Computed values

Calculations on vacant O site near the boundary between non-crystalline La2O3 and non-crystalline SiO2 (4.0 Å deep in the a-La2O3 layer measured from interface 2, bonded to 4 La) with HSE (remark: one site in one model; this method missed its lab check) yield an isotropic HFCC (139La) of the atom with the largest spin population, charge state -1 of 426.5 MHz.